Simulation summary

r²SCAN run on Mg2NbN3 (space group Cmc21) finished: net magnetic moment μ = 0.00 Bohr magnetons per atom
HSE run on Rb2NiPdF6 (space group I4/mmm) finished: net magnetic moment μ = 0.00 Bohr magnetons per atom
r2SCAN+U run on Na5Co2F12 (space group R3) (remark: the magnetic order is undecided) finished: net magnetic moment μ = 0.16 Bohr magnetons per atom
r²SCAN run on PN2 (space group Pa-3) finished: net magnetic moment μ = 0.00 Bohr magnetons per atom